Calculated properties

At the r2SCAN ΔSCF on r2SCAN+rVV10 geometries level, a Si atom (in C6H15O3Si; bonded to 3 O, and to O of the surface) of the adsorbed product of the step O-H* + Si(OEt)4 → O-Si(OEt)3* + EtOH on α-cristobalite SiO2(101) with 4.9 single silanols per nm² (coverage 0.61 per nm²) (remark: not checked against measurements; the product may have lower forms) shows a core-level Si 2p3/2 binding-energy shift (relative to Si bonded to 4 O in gaseous Si(OEt)4) of 0.77 eV, an initial-state part of the Si 2p3/2 shift (relative to Si bonded to 4 O in gaseous Si(OEt)4) of 1.34 eV and a final-state (screening) part of the Si 2p3/2 shift (relative to Si bonded to 4 O in gaseous Si(OEt)4) of -0.57 eV.